Simulation summary

1. TlInSe in C2/m, (100) surface, 5.4 Å film: HSE06 valence band maximum below the vacuum level 4.5 eV
2. cesium silver chloride (Cs2AgCl) in Cmcm, (001) face, 4.9 Å thick film: r2SCAN valence band maximum below the vacuum level 2.4 eV
3. Ta3CSe3, free-standing 2D crystal: HSE06 valence band maximum below the vacuum level 4.9 eV
4. calcium antimonide (CaSb) in R3m, (11-20) face, 4.8 Å thick film: PBEsol valence band maximum below the vacuum level 3.8 eV
5. Ba2Bi2O2Te3 in C2/m, (010) face, 8.7 Å thick film: PBEsol valence band maximum below the vacuum level 4.3 eV
6. rubidium lithium aluminum fluoride (Rb2LiAlF6) in P-3m1, (11-20) face, 8.8 Å thick film: HSE06 valence band maximum below the vacuum level 8.7 eV
7. potassium barium antimonide (KBaSb) in P6_3/mmc, (11-20) face, 11.9 Å thick film: rMGGAC valence band maximum below the vacuum level 2.7 eV
8. trigonal dilithium hexafluorozirconate, (11-20) face, 10.0 Å thick film: HSE06 valence band maximum below the vacuum level 9.7 eV
9. PbSnS2, (10-10) film, about 8 Å thick ({211} on the underlying cubic axes), with Sr for the outermost Pb: r2SCAN valence band maximum below the vacuum level 3.4 eV
10. AmOCl in P4/nmm, (100) surface, 9.9 Å film: HSEsol valence band maximum below the vacuum level 5.3 eV
11. InAl2P2As in Cm, (010) face, 10.0 Å thick film: PBEsol valence band maximum below the vacuum level 5.5 eV
12. TlCO2H in Pnna, (001) face, 5.8 Å thick film: r²SCAN+SOC valence band maximum below the vacuum level 6.6 eV